Crystal  Space group  Case  Method  Remark  Result
ordered Sn0.5Ge0.5  P-6m2  +2% (11-20) biaxial strain  PBEsol  -  volume per atom 29.3 Å3/atom
MgLaInO4  I4mm  -  r2SCAN  doubtful  reciprocal of the direction-averaged inverse hole effective mass 2.150 m₀
BiIn2GaO6  R3  -  MACE-MPA-0 (machine-learned potential)  -  E_f -1.64 eV atom⁻¹
PbZnGeSe4  I-4  -  r2SCAN  -  me* 0.65 m₀